First-principles data

| Formula | Symmetry | System | Method | Result |
|---|---|---|---|---|
| tetragonal Ga₄NP₂Sb | P4̄m2, tetragonal | - | DFT (PBEsol) | density of states within about 0.2 eV of the Fermi energy 0.087 states/eV per atom |
| TaNbCo6 | P-6m2 | +0.75% uniaxial strain along [11-20] | PET-OMat-S (machine-learned potential) | V/N 12.1 A^3/atom |